DFT results

Task: estimate the r²SCAN result for BaS6Sb2Sn (P-1, No. 2).
Answer: formation energy from the elements -0.81 eV atom⁻¹

Task: estimate the r²SCAN result for Ca2CoO4 (Fddd, No. 70).
Answer: formation energy from the elements -2.31 eV atom⁻¹